Rh_6/CH3–Si(111) (one CH3 on each top-layer Si atom), best structure from the search, no reaction with the substrate
functional: DFT (PBEsol)
remark: the same calculation in r2SCAN+rVV10 missed its lab check; an atom lies within the surface; may include a change of the surface itself; the lowest form lies wholly beneath the top layer; a cluster reacted with the surface in this method; the flat form isn't level
E_f/atom, referenced to the bulk metal: -0.17 eV
cohesive energy per atom of the adsorbed cluster, including its bonding to the surface, vs. free atoms (positive = bound): 6.84 eV
fragmentation energy, N → 3 + 3 atoms, both fragments adsorbed: 1.76 eV

Pd_5 on O-terminated TiN(111), O filling every site of the next N layer, best structure from the search, no reaction with the substrate
functional: RPBE
remark: the same calculation in r2SCAN+rVV10 missed its lab check; this method wrongly makes the bulk metal magnetic; an idealized termination
E_f/atom, referenced to the bulk metal: 1.44 eV